At the Stillinger-Weber (force field) level, an ordered Cd0.5Zn0.5S(100) slab (Pmn21, #31) (7.9 Å slab) shows a surface energy of 1.02 J/m2.
According to r2SCAN meta-GGA, the (111) surface of Mg2Sc6O (Fm-3m) (20.8 Å film) has a computed band gap of 0.00 eV.
According to HSE06 hybrid DFT, a SnPb2STe2(11-20) slab (P3m1, #156) (11.0 Å slab) has a mean distance to the nearest neighbour of 2.829 Å, a distance between the film's outermost nuclei of 9.174 Å and a shortest distance between two atoms of 2.452 Å.
According to DFT (PBEsol), NbIr8 (I4/mmm) has a bulk modulus of 364 GPa.
According to HSE03, the neutral V_{Ca} defect in IrCaSr2 (Pnma, #62) (32-atom simulation cell) has a density of states within about 0.4 eV of the Fermi level of 0.430 states/eV per atom.
According to HSE06 hybrid DFT, a (100)-oriented film of PtFe3 (slab thickness of about 7 Å) has a net magnetic moment of 2.45 μB/atom.
According to HSE06 hybrid DFT, MgCa4Te5 (R-3m, #166) has a formation energy of -1.65 eV/atom.
At the r2SCAN meta-GGA level, SnGe8C (R3m, #160) shows a volume of 21.8 Å³/atom.